Q: What does r2SCAN+rVV10 give for Al(N3)Cl2 (space group P-1)?
A: The calculated band gap E$_{g}$ is 4.2 eV.

Q: What does r²SCAN give for ThTeO$_{5}$ (space group Immm)?
A: The E$_{f}$ is -2.3 eV per atom.

Q: What does r²SCAN give for In$_{4}$BaP (space group Cmmm)?
A: The volumetric mass density is 6.04 g/cm3, the E$_{hull}$ (compound itself excluded from the hull) is 196 meV/atom, the E$_{coh}$ is 2.85 eV per atom and the density of states at the Fermi energy is 0.39 per eV per atom.

Task: estimate the GGA-PBEsol result for Tm$_{3}$Li$_{2}$PS$_{4}$ (space group R3m) (temperature: 300).
Answer: average lattice thermal conductivity of the isotopically pure crystal at 300 K (BTE, PBEsol) 5.95 W/(m K), four-phonon scattering fraction for heat-carrying phonons at 300 K (BTE, PBEsol) 10 % and mean free path at which the normalised cumulative κ$_{ph}$ reaches 0.5 at 300 K in PBEsol BTE calculations 33.5 nm